Simulation summary

With DFT-PBEsol, we obtain for a 3-atom Zn cluster on H-terminated Ru(0001), H in fcc sites at full monolayer coverage (adsorbed without reacting with the surface) (remark: the same calculation in r2SCAN+rVV10 missed its lab check) an energy of the heaped or upright form relative to the flat-lying form of 0.62 eV.
Calculations on the Si knock-on in CSi [P6$_3$mc, no. 186] (4H structure, 0 K, supercell of 192 atoms, struck atom 4-fold coordinated by C on one of the symmetry-distinct sites, initial kinetic energy 61.6 eV, directed ≈3° from [0001] and 3° from the line to a bonded atom, aimed 0.1 Å wide of the C atom 1.9 Å down the path, one simulation) with r²SCAN molecular dynamics yield an E$_{kin}$ of the PKA at 36.92 fs of 0.24 eV, an E$_{kin}$ of the PKA at 56.14 fs of 0.15 eV, an E$_{kin}$ of the PKA at 82.6 fs of 0.18 eV, an E$_{kin}$ of the PKA at 123.22 fs of 1.51 eV, an E$_{kin}$ of the PKA at 183.95 fs of 0.84 eV and an E$_{kin}$ of the PKA at 276.5 fs of 0.68 eV.
Calculations on a chlorine dopant on a tellurium site in CdTe (charge +1, atom: Cd with 3 Te at 2.80 Å and 1 Cl at 2.95 Å, 3.0 Å from the defect) with PBEsol ΔSCF on r²SCAN geometries (remark: such values missed their lab check, which had only other elements) yield a binding-energy shift of the Cd 3d photoemission peak from its position in the defect-free material of 0.52 eV.
With r²SCAN-D4//ωB97X-D3(BJ), we obtain for the gas-phase dissociative ionization e⁻ + MgCp(vinyl) → MgCp + C2H3⁺ + 2 e⁻ (remark: not checked against measurements) an E$_{th}$ (thermochemical, 0 K) of 11.55 eV.